Computed values

## FeOsO4 (P2/c)
DFT-r2SCAN results
volume: 12 Å³/atom